First-principles data

With HSE06, we obtain for a neutral O monovacancy (V_O) (next to 4 Cr) in a sheet of Cr3AlO4Cl4 (24 atoms per supercell) (remark: doubtful) an E_vac − E_VBM of 6.42 eV.

Calculations on the (11-20) Cs6O2ICl surface (space group P-6m2, no. 187) (8.1-Å-thick slab) with SCAN yield a CBM depth below vacuum of 0.71 eV.